Calculated properties

* pre-reaction complex of the gas-phase protolysis ScCl3 + PH3 → Sc(PH2)Cl2 + HCl, S = 0: ωB97X-D3(BJ) entropy minus the summed entropies of the isolated reactants, all at 1 bar and 298 K -135.0 J/(mol K), overall charge on the first reactant's atoms by Hirshfeld (stockholder) partitioning -0.32 e